Simulation summary

When tungsten (110) in contact with PtCoO2 (11−20) is calculated with r²SCAN+rVV10, the metal–substrate distance is 1.88 Å. When gold (001) in contact with lithium tantalate (11−20) is calculated with r²SCAN+rVV10, the metal–substrate distance is 2.01 Å.